formula; system; method; remark; result
amorphous mixed oxide of indium, gallium and zinc in the atomic proportions 1:2:1; "O atom (bonded to 2 Ga and 1 Zn; 3.28 Å from the defect) at interstitial H (charge +1; as a hydroxyl; nearest metals Ga at 2.5 Å, Ga at 2.5 Å, In at 2.6 Å, Ga at 2.9 Å and Ga at 3.3 Å)"; HSE06 on r2SCAN geometries; "such values missed their lab check; a learned potential made the glass"; quadrupole coupling C_Q of ¹⁷O 4.69 MHz
non-crystalline In-Zn oxide of metal composition In:Zn = 1:2; O atom (bonded to 1 In and 3 Zn at 1.91 to 2.18 Å) (the lower in coupling of 2 such), undefected host, quenched structure no. 1; HSE06 on r2SCAN geometries; "such values missed their lab check; a learned potential made the glass; the sign means little, as η is near 1"; quadrupole coupling C_Q of ¹⁷O -1.50 MHz
amorphous InGaZnO4 (cooled at 3 K/ps); O atom (bonded to 3 In and 1 Zn at 1.99 to 2.21 Å), defect-free, quenched sample 2; r²SCAN; "such values missed their lab check; a learned potential made the glass"; "quadrupole coupling C_Q of ¹⁷O -1.80 MHz; field-gradient asymmetry η 0.89"
non-crystalline In-Zn oxide of metal composition In:Zn = 1:3; "O atom (bonded to 1 In and 3 Zn; 3.07 Å from the defect) at an O vacancy (charge 0; the missing O was bonded to 4 Zn; nearest metals Zn at 1.5 Å, Zn at 1.9 Å, Zn at 2.2 Å, Zn at 2.3 Å and Zn at 3.3 Å)"; LAK on r2SCAN geometries; "such values missed their lab check; a learned potential made the glass; includes a lasting rearrangement of the glass"; quadrupole coupling C_Q of ¹⁷O -0.83 MHz
amorphous mixed oxide of indium, gallium and zinc in the atomic proportions 2:2:1; O atom (bonded to 2 In and 1 Ga at 1.83 to 2.15 Å), undefected host, quenched structure no. 4; LAK on r2SCAN geometries; "such values missed their lab check; a learned potential made the glass"; quadrupole coupling C_Q of ¹⁷O -4.35 MHz
amorphous In-Ga-Zn oxide (In:Ga:Zn = 10:1:1); O atom (bonded to 1 In, 1 Ga and 1 Zn at 1.85 to 2.06 Å), defect-free, quenched sample 4; r2SCAN with semicore states; "such values missed their lab check; a learned potential made the glass"; quadrupole coupling C_Q of ¹⁷O 5.49 MHz
amorphous In-Ga-Zn oxide (In:Ga:Zn = 3:1:2); "O atom (bonded to 1 In and 4 Zn; 2.91 Å from the defect) at an O vacancy holding two H (charge +2; as one H on metal and a hydroxyl; the missing O was bonded to 2 In, 1 Ga and 1 Zn; nearest metals In at 2.0 Å, In at 2.2 Å, Ga at 2.2 Å, Zn at 2.9 Å and Ga at 3.4 Å)"; LAK on r2SCAN geometries; "such values missed their lab check; a learned potential made the glass"; quadrupole coupling C_Q of ¹⁷O 1.45 MHz
amorphous mixed oxide of indium, gallium and zinc in the atomic proportions 1:3:6; "O atom (bonded to 1 In and 3 Zn; 3.32 Å from the defect) at an O vacancy (charge +2; the missing O was bonded to 4 Zn; nearest metals Zn at 2.2 Å, Zn at 2.3 Å, Zn at 2.5 Å, Zn at 2.6 Å and Zn at 2.7 Å)"; LAK on r2SCAN geometries; "such values missed their lab check; a learned potential made the glass"; quadrupole coupling C_Q of ¹⁷O 2.17 MHz
am-Ga2O3; O atom (bonded to 3 Ga at 1.85 to 1.90 Å) (the lower in coupling of 2 such), undefected host, quenched structure no. 3; LAK on r2SCAN geometries; "such values missed their lab check; a learned potential made the glass"; quadrupole coupling C_Q of ¹⁷O 4.21 MHz
amorphous In2O3; O atom (bonded to 3 In at 2.09 to 2.17 Å), defect-free, quenched sample 3; HSE06 on r2SCAN geometries; "such values missed their lab check; a learned potential made the glass"; quadrupole coupling C_Q of ¹⁷O 5.25 MHz
non-crystalline In-Zn oxide of metal composition In:Zn = 2:1; "O atom (bonded to 4 In; 3.59 Å from the defect) at an O vacancy (charge +2; the missing O was bonded to 3 In; nearest metals In at 2.1 Å, In at 2.6 Å, In at 3.4 Å, In at 3.5 Å and In at 3.5 Å)"; HSE06 on r2SCAN geometries; "such values missed their lab check; a learned potential made the glass; the sign means little, as η is near 1"; quadrupole coupling C_Q of ¹⁷O 2.46 MHz
amorphous In-Zn oxide (In:Zn = 1:5); O atom (bonded to 1 In and 3 Zn at 1.97 to 2.16 Å), defect-free, quenched sample 1; LAK on r2SCAN geometries; "such values missed their lab check; a learned potential made the glass"; quadrupole coupling C_Q of ¹⁷O -2.52 MHz
amorphous mixed oxide of indium, gallium and zinc in the atomic proportions 1:3:2; "O atom (bonded to 2 Ga and 2 Zn; to 2 Ga and 1 Zn without the defect; 2.68 Å from the defect) at interstitial H (charge -1; as a hydroxyl; nearest metals Ga at 2.4 Å, Ga at 2.5 Å, Zn at 2.6 Å, Zn at 2.7 Å and In at 2.8 Å)"; LAK on r2SCAN geometries; "such values missed their lab check; a learned potential made the glass; metals trap two of the electrons, and in HSE06 such forms are almost never as stable as charge +1"; quadrupole coupling C_Q of ¹⁷O -2.87 MHz
amorphous In-Ga-Zn oxide (In:Ga:Zn = 4:2:3); "O atom (bonded to 3 In and 1 Ga; 3.55 Å from the defect) at interstitial H (charge -1; as H on metal; nearest metals In at 1.7 Å, In at 2.1 Å, Zn at 2.9 Å, Ga at 3.0 Å and In at 3.1 Å)"; HSE06 on r2SCAN geometries; "such values missed their lab check; a learned potential made the glass; usually not the lowest form at this charge"; quadrupole coupling C_Q of ¹⁷O 1.54 MHz
non-crystalline In-Zn oxide of metal composition In:Zn = 1:1; "O atom (bonded to 1 In and 3 Zn; 3.08 Å from the defect) at an O vacancy (charge +2; the missing O was bonded to 1 In and 3 Zn; nearest metals Zn at 1.9 Å, In at 2.1 Å, Zn at 2.2 Å, Zn at 3.1 Å and Zn at 3.2 Å)"; HSE06 on r2SCAN geometries; "such values missed their lab check; a learned potential made the glass; the sign means little, as η is near 1"; quadrupole coupling C_Q of ¹⁷O 1.27 MHz
non-crystalline Ga-Zn oxide of metal composition Ga:Zn = 1:2; "O atom (bonded to 4 Zn; 2.77 Å from the defect) at an O vacancy holding two H (charge 0; as two H on metals; the missing O was bonded to 2 Ga and 1 Zn; nearest metals Ga at 1.8 Å, Zn at 2.0 Å, Zn at 2.5 Å, Zn at 2.6 Å and Zn at 3.5 Å)"; HSE06 on r2SCAN geometries; "such values missed their lab check; a learned potential made the glass; includes a lasting rearrangement of the glass"; quadrupole coupling C_Q of ¹⁷O 2.67 MHz
amorphous mixed oxide of indium, gallium and zinc in the atomic proportions 4:1:1; "O atom (bonded to 2 In and 2 Ga; 2.94 Å from the defect) at an O vacancy holding one H (charge +1; as H on metal; the missing O was bonded to 3 In and 1 Ga; nearest metals In at 2.2 Å, In at 2.3 Å, Zn at 2.8 Å, In at 2.8 Å and Ga at 3.3 Å)"; r²SCAN; "such values missed their lab check; a learned potential made the glass"; "quadrupole coupling C_Q of ¹⁷O 3.88 MHz; field-gradient asymmetry η 0.28"
amorphous Ga-Zn oxide (Ga:Zn = 5:1); O atom (bonded to 3 Ga at 1.84 to 1.89 Å), defect-free, quenched sample 2; HSE06 on r2SCAN geometries; "such values missed their lab check; a learned potential made the glass"; quadrupole coupling C_Q of ¹⁷O 6.61 MHz
amorphous In-Ga-Zn oxide (In:Ga:Zn = 5:1:3); "O atom (neighbours Ga at 1.82 Å (which has 4 O), In at 2.18 Å (6 O), In at 2.21 Å (6 O); 2.76 Å from the defect) at an O vacancy (charge 0; the missing O was bonded to 2 In and 1 Zn; nearest metals In at 1.4 Å, In at 2.1 Å, Zn at 2.2 Å, In at 3.2 Å and Zn at 3.3 Å)"; LAK on r2SCAN geometries; "such values missed their lab check; a learned potential made the glass"; "quadrupole coupling C_Q of ¹⁷O 3.44 MHz; field-gradient asymmetry η 0.52"
amorphous In-Ga-Zn oxide (In:Ga:Zn = 2:1:1); "O atom (bonded to 1 Ga and 3 Zn; 3.51 Å from the defect) at an O vacancy holding one H (charge +1; as H on metal; the missing O was bonded to 1 In, 1 Ga and 1 Zn; nearest metals Zn at 1.7 Å, In at 2.1 Å, Ga at 2.5 Å, Ga at 3.0 Å and Zn at 3.6 Å)"; LAK on r2SCAN geometries; "such values missed their lab check; a learned potential made the glass; includes a lasting rearrangement of the glass"; quadrupole coupling C_Q of ¹⁷O 2.90 MHz
amorphous In-Ga-Zn oxide (In:Ga:Zn = 1:1:4); "O atom (bonded to 1 In and 3 Zn; 3.39 Å from the defect) at an O vacancy holding one H (charge -1; as H on metal; the missing O was bonded to 1 Ga and 2 Zn; nearest metals Zn at 1.6 Å, Zn at 1.7 Å, Zn at 2.1 Å, Zn at 2.2 Å and Zn at 3.3 Å)"; LAK on r2SCAN geometries; "such values missed their lab check; a learned potential made the glass; it may ionize in a larger cell; metals trap two of the electrons, and in HSE06 such forms are almost never as stable as charge +1; includes a lasting rearrangement of the glass"; quadrupole coupling C_Q of ¹⁷O -3.03 MHz
non-crystalline In-Ga oxide of metal composition In:Ga = 1:2; "O atom (bonded to 1 In and 2 Ga; 2.75 Å from the defect) at an O vacancy holding one H (charge -1; as H on metal; the missing O was bonded to 4 Ga; nearest metals Ga at 1.7 Å, Ga at 2.0 Å, Ga at 2.2 Å, Ga at 2.2 Å and Ga at 3.3 Å)"; LAK on r2SCAN geometries; "such values missed their lab check; a learned potential made the glass; it may ionize in a larger cell; metals trap two of the electrons, and in HSE06 such forms are almost never as stable as charge +1"; quadrupole coupling C_Q of ¹⁷O 4.66 MHz
amorphous In-Zn oxide (In:Zn = 5:1); "O atom (bonded to 4 In; 2.79 Å from the defect) at interstitial H (charge -1; as H on metal; nearest metals In at 1.9 Å, In at 2.0 Å, In at 2.2 Å, In at 3.2 Å and Zn at 3.3 Å)"; HSE06 on r2SCAN geometries; "such values missed their lab check; a learned potential made the glass; usually not the lowest form at this charge"; quadrupole coupling C_Q of ¹⁷O 2.24 MHz
amorphous mixed oxide of indium, gallium and zinc in the atomic proportions 2:1:3; O atom (bonded to 1 In, 1 Ga and 2 Zn at 1.87 to 2.18 Å), undefected host, quenched structure no. 1; r2SCAN with semicore states; "such values missed their lab check; a learned potential made the glass"; quadrupole coupling C_Q of ¹⁷O 2.04 MHz
amorphous mixed oxide of indium, gallium and zinc in the atomic proportions 1:4:1; O atom (bonded to 3 Ga at 1.83 to 1.99 Å), undefected host, quenched structure no. 1; HSE06 on r2SCAN geometries; "such values missed their lab check; a learned potential made the glass"; quadrupole coupling C_Q of ¹⁷O 5.54 MHz